DFT results

Crystal	Space group	System	Theory	E_vac − E_VBM [eV]
(0001) CsTa3O6 surface	P63/mcm, hexagonal	-	r2SCAN	1.7
Ga2Ge2O7	P-1	(010) surface	r2SCAN	8.0
(010) La2W3O12 surface	C2/c, monoclinic	-	r2SCAN	7.7
(110) RbGaSe2 surface	I4/mcm, tetragonal	-	r2SCAN	3.3